Computed values

trigonal Bi$_{4}$S$_{3}$Br$_{6}$ in P31m, #157 / r²SCAN+D4 / mass density: 5.41 g/cc
hexagonal Zr$_{3}$Rh$_{2}$ in P6$_{3}$mc, #186 / r2SCAN / net magnetization: 0.00 μ_B/atom
cubic K$_{2}$TiWO$_{6}$ in Fm$\bar{3}$m, #225 / r²SCAN+rVV10 / volume: 11.8 Å³/atom
cubic YMgIr$_{4}$ in F$\bar{4}$3m, #216 / PBEsol / ω$_{log}$: 9.0 meV / London magnetic penetration depth of the defect-free crystal: 89 nm / superconducting coherence length in the clean limit: 13 nm / superconducting gap variation over the Fermi surface: 41 % / product λ⟨ω²⟩ of EPC constant and mean square phonon frequency: 156 meV²